Compound; Method; Remark; Result
Sr4P2O(101)/trigonal SiO2(10-10) heterojunction, fit 3; r²SCAN+rVV10 with HSE06 band edges; -; "VBO (Sr4P2O − SiO2) 5.19 eV; CBO (Sr4P2O − SiO2) -0.773 eV"
Pr2O2S(0001)/YF3(101) heterojunction; r²SCAN+rVV10 with HSE06 band edges; 4f levels left out; "VBO (Pr2O2S − YF3) 4.36 eV; CBO (Pr2O2S − YF3) -2.08 eV"